First-principles data

the Te–Al pair in 4-µm-thick silicon with a doping concentration of 6×10¹⁴ cm⁻³ was studied in drift-diffusion with capture rates from HSE06-corrected PBE levels and PBE couplings, where its decimal logarithm of the dark-current density Jd equals -21.5 A/cm².
Within SRH generation in a device model with HSE06 levels and capture coefficients, calcium in a 700 nm thick film of Ga17In19N36 with a doping level of 1×10^18 cm^-3 is found to have a decimal logarithm of the dark-current density Jd of -18.4 A/cm².